compound  symmetry  case  method  remark  result
Ge0.625Cd0.375Se  Pnma  random alloy  hybrid DFT (HSE06)  The cell didn't keep the structure that is given, since its atoms moved up to 3.0 Å from their sites and it was strained by 4%, so its values are those of a distorted form  theoretical band-gap energy (incl. SOC) 1.56 eV
silicon diselenide  I4/mcm, No. 140  antisite Si on the Se sublattice  hybrid DFT (HSE06)  further charges may be stable  (0/-1) acceptor level above the valence band 1.73 eV; (0/-1) acceptor level below the conduction band 0.77 eV
Co₂AlB₂(010)  Cmmm, No. 65  terminated by Co over B and, on the other side, terminated by Al over Co  DFT (r2SCAN)  -  averaged surface energy E_surf 2.07 J/m^2; directionally averaged mean tensile surface stress f 1.0 N/m
AgCu₂TaSe₄(100)  P4̄2m, No. 111  terminated by a half layer of Cu over 2 Se  r2SCAN+rVV10  -  energy separation of unfilled surface states below the conduction-band bottom 0.17 eV; mean in-plane tensile surface stress 0.0 N/m